Computed values

Task: estimate the HISS result for Mg5Ni (101) [P4/mmm] (9.0 Å film) (remark: doubtful: it includes the strain energy of another functional's geometry).
Answer: surface energy γ 0.86 J/m²

Q: What does DFT-PBEsol give for a neutral interstitial hydrogen atom in cubic Laves phase Fe2Yb (24-atom cell)?
A: The spin polarization around the Fermi energy is -31.01 %, the total magnetic moment per cell is 23.95 μ_B and the max. atomic spin moment m_s is 1.610 μ_B.

Task: estimate the DFT (r2SCAN) result for Cs4La4S3SeTe4 [R3m].
Answer: harmonic average of the effective mass of holes over crystal directions 0.661 m_e and mixing energy relative to LaCsSeTe and LaCsSTe in the R3m structure 1.127 meV/atom

Q: What does DFT (r2SCAN) give for Zn substituting for Pt in fluorite-type PtAl2 [Fm-3m] (1 in 8)?
A: The ΔE_sub is 2.61 eV.

Task: estimate the DFT-PBEsol result for Na4Se4Sn [P-42_1c].
Answer: volume 26.6 Å³/atom

Task: estimate the DFT (r2SCAN) result for a neutral Te vacancy in CsBiSTe [R3m] (28-atom cell, from the pure elements).
Answer: formation energy E_f 1.86 eV

Task: estimate the DFT (LDA) result for the (100) surface of La3Ni2Ge2 [Immm] (10.6 Å film).
Answer: DOS within ~0.2 eV of E_F 0.818 states/eV per atom

Q: What does hybrid DFT (HSE06) give for Cd2S3SeZn2 (11-20) [R3m] (4.0 Å film)?
A: The computed direct band gap is 3.270 eV.

Q: What does BEEF-vdW give for Ga4Ni8Sc2TaZr [Imm2]?
A: The DOS within ~0.4 eV of E_F is 0.626 states/eV per atom.

Task: estimate the DFT-PBEsol result for AlAuHf (10-10) [P-62m] (17.5 Å film).
Answer: E_vac − E_F 4.04 eV

Task: estimate the hybrid DFT (HSE06) result for Br3RbV (10-10) [P6_3/mmc] (19.0 Å film).
Answer: VBM depth below vacuum 4.67 eV

Q: What does PET-OMat-S (machine-learned potential) give for Au2Ga2Sb [P6_3/mmc]?
A: The VRH shear modulus G is 16.36 GPa, the modulus of elasticity (Hill average) is 45.72 GPa, the c11 is 95.47 GPa, the c12 is 64.61 GPa, the c13 is 62.24 GPa and the c33 is 97.35 GPa.

Task: estimate the DFT (r2SCAN) result for Au substituting for Cd in Cd2HgO3 [R-3m] (1 in 8).
Answer: lattice constant a 3.413 Å, unit-cell parameter c 26.72 Å, average of the 6 shortest interatomic distances from the doping site 2.389 Å and relative change in mean atomic volume -0.394 %

Q: What does MS-B86bl give for AsBaPt2 [I-42d] (remark: doubtful: it includes the strain energy of another functional's geometry)?
A: The formation energy per atom is -0.79 eV/atom.

Task: estimate the AM05 result for IrS6Sr4 [R-3c] (remark: doubtful: the average over energy may be far from the value at the Fermi level itself, and can even change the other way).
Answer: DOS within ~0.4 eV of E_F 0.537 states/eV per atom

Q: What does DFT (r2SCAN) give for a bismuth dopant on a tin site in SnTi2 [P6_3/mmc] (1 in 12)?
A: The ΔE_sub is 0.94 eV.

Task: estimate the PET-OMAD-S (machine-learned potential) result for a neutral tungsten-on-molybdenum antisite defect in MoN3W2 [C2] (36-atom cell, from the pure elements).
Answer: formation energy E_f 0.55 eV

Task: estimate the DFT (r2SCAN) result for a calcium dopant on a vanadium site in magnesiocoulsonite (MgO4V2) (25% Ca) (remark: not the ground state).
Answer: lattice constant a 8.572 Å, average of the 6 shortest interatomic distances from the doping site 2.223 Å and relative change in mean atomic volume 6.344 %

Task: estimate the rev-vdW-DF2 result for the (010) surface of Ca2AlTaO6 [P21/c] (10.8 Å film) (remark: doubtful: it includes the strain energy of another functional's geometry).
Answer: surface energy γ 1.69 J/m²

Task: estimate the r2SCAN+D3(BJ)-ATM result for a neutral O vacancy in CaRu2O6 [P-31m] (27-atom cell).
Answer: total magnetic moment per cell 6 μ_B and max. atomic spin moment m_s 1.654 μ_B

Task: estimate the hybrid DFT (HSE06) result for a mercury dopant on an indium site in AuIn2Ni2 [P4/mbm] (1 in 12).
Answer: ΔE_sub 0.86 eV

Q: What does optB88-vdW give for a neutral Cu vacancy (site 3 of 3) in TiCu3O4 [P2/m] (32-atom cell, from the pure elements) (remark: doubtful: it includes the strain energy of another functional's geometry)?
A: The formation energy E_f is 0.78 eV.

Task: estimate the hybrid DFT (HSE06) result for AuPt2Sr6 (10-10) [P-31m] (12.9 Å film) (remark: doubtful: it includes the strain energy of another functional's geometry).
Answer: surface energy γ 0.61 J/m²

Task: estimate the vdW-DF2 result for a sheet of V2S [P4/nmm] (2 layers).
Answer: DOS within ~0.2 eV of E_F 0.748 states/eV per atom

Q: What does hybrid DFT (HSE06) give for SbTaTi (001) [I4/mmm] (7.1 Å film)?
A: The E_vac − E_F is 3.52 eV.

Task: estimate the r2SCAN+SOC result for Sr substituting for Ca in CaAuIn2 [Cmcm] (1 in 8).
Answer: DOS within ~0.4 eV of E_F 0.312 states/eV per atom

Task: estimate the DFT (LDA) result for MgMn2O8 [P-3m1] (remark: doubtful).
Answer: harmonic average of the effective mass of holes over crystal directions 2.495 m_e

Q: What does DFT (r2SCAN) give for Ga7LiNb10 [P1] (middle pair)?
A: The DOS within ~0.4 eV of E_F is 0.537 states/eV per atom.

Q: What does hybrid DFT (HSE06) give for a neutral titanium-on-niobium antisite defect in NbRuTiW [Pmmm] (32-atom cell, from the pure elements) (remark: doubtful: it includes the strain energy of another functional's geometry)?
A: The formation energy E_f is -0.07 eV.

Q: What does DFT-PBEsol give for Al6Sc2Y [P6/mmm]?
A: The formation energy per atom is -0.47 eV/atom.

Q: What does DFT-PBEsol give for Mn3O14P2Pb3Te [P321] (remark: not the ground state)?
A: The max. atomic spin moment m_s is 4.055 μ_B.

Q: What does LAK give for a neutral interstitial neon atom in In2Mg3Pt3 [P6_3/mcm] (32-atom cell, from the pure elements) (remark: doubtful: it includes the strain energy of another functional's geometry)?
A: The formation energy E_f is 1.37 eV.